Calculated properties

When ZnPt5 (C2/m) is calculated with GGA-PBEsol, the bulk elastic modulus is 258 GPa. When Mg4SnSiO8 (P3m1) is calculated with GGA-PBEsol, the bulk elastic modulus is 107 GPa. When Na2InGaSe4 (I-4) is calculated with GGA-PBEsol, the bulk elastic modulus is 26 GPa. We ran GGA-PBEsol on Ru2CoPtNi2Al6 (I4mm) and found that its bulk elastic modulus is 193 GPa.